hexagonal Ba₄Nb₂O₉ (P6₃/m) by PBE0 -> calculated VBM–CBM gap 5.95 eV
orthorhombic InGa₃N₃Sb (Pmm2) by PW91 -> calculated VBM–CBM gap 0.00 eV
orthorhombic HfPbSi₂O₈ (Pmmm) by PBE0@PBE -> calculated VBM–CBM gap 2.74 eV
monoclinic BaPTe₃ (P2₁/c) by HSE06@PBE -> calculated VBM–CBM gap 1.61 eV